Calculated properties

BGO (BGO), Cr_{Bi} defect, 1/8 substitution | r2SCAN | theoretical widest band gap in the vicinity of the Fermi level: 2.782 eV | theoretical gap between the highest occupied and lowest unoccupied levels: 2.782 eV [lab value: undoped Bi4Ge3O12 (eulytite, I-43d): band gap 4.1 eV (298 K, approximate value)]
2H-tungsten telluride | evGW0@r2SCAN | theoretical widest band gap in the vicinity of the Fermi level: 1.114 eV | theoretical gap between the highest occupied and lowest unoccupied levels: 1.114 eV [lab value: WTe2 (1T', 6-layer polytype): band gap 0.06 eV (quantum spin Hall monolayer on bilayer graphene/6H-SiC, ARPES)]
Mg7CdGe4O16 (Cmm2), close pair | PBE0+SOC | theoretical widest band gap in the vicinity of the Fermi level: 5.189 eV | theoretical gap between the highest occupied and lowest unoccupied levels: 5.189 eV
Al2Te5 (C2/m), Ge_{Al} defect, 1/10 substitution | TASK | theoretical widest band gap in the vicinity of the Fermi level: 0.872 eV | theoretical gap between the highest occupied and lowest unoccupied levels: 0.309 eV
Ge2Si (Cm), Ga_{Si} defect (site 2 of 4), dopant: Ga, 4.17% | r2SCAN+rVV10 | theoretical widest band gap in the vicinity of the Fermi level: 0.376 eV | theoretical gap between the highest occupied and lowest unoccupied levels: 0.000 eV
CdZn6Te7 (R3m), neutral Va_{Te} defect (site 3 of 7), calculated in a cell of 42 atoms | HSE06 | theoretical widest band gap in the vicinity of the Fermi level: 1.498 eV | theoretical gap between the highest occupied and lowest unoccupied levels: 1.498 eV
ordered In0.25Ga0.375Al0.375Sb (P1), neutral Ga_{In} defect (site 1 of 2), calculated in a cell of 32 atoms | TM | theoretical widest band gap in the vicinity of the Fermi level: 0.345 eV | theoretical gap between the highest occupied and lowest unoccupied levels: 0.345 eV
silicon diselenide (SiSe2) (P21/c), S_{Se} defect (site 3 of 4), 1/32 substitution | rVV10 | theoretical widest band gap in the vicinity of the Fermi level: 1.984 eV | theoretical gap between the highest occupied and lowest unoccupied levels: 1.984 eV [lab value: undoped SiSe2 (phase not stated): band gap 2.4 eV]